Simulation summary

Crystal, Symmetry, Functional, Remark, Formation energy referenced to the Cmcm phases of HfIrNi and ZrIrNi [meV atom⁻¹]
ordered Hf₀.₇₅Zr₀.₂₅IrNi, Cm, r2SCAN-L, doubtful: it includes the strain energy of another functional's geometry, 0.586